LiCuGaAlS4 (I-4); HSE06; computed bandgap energy 3.5 eV